α-cristobalite SiO2(101) surface with 4.9 single silanol groups/nm², reaction Al-O-H* + ZrCl4 → Al-O-ZrCl3* + HCl (next cycle's ligand exchange; following O-H* + AlMe3 → O-AlMe2* + CH4 and then O-AlMe2* + H2O → O-AlMe(OH)* + CH4 and then O-AlMe(OH)* + H2O → O-Al(OH)2* + CH4; the grafted Al is bonded to one O and one OH of the surface), 1.63 nm² cell
functional: r²SCAN+rVV10
remark: the starting surface has a lower form
saddle-point distance R(H···Cl) of the bond formed in the reaction: 1.36 Å
saddle-point distance R(Zr···O) of the bond formed in the reaction: 1.96 Å
TS bond length of the scissile O-H bond: 1.61 Å
TS bond length of the scissile Zr-Cl bond: 2.75 Å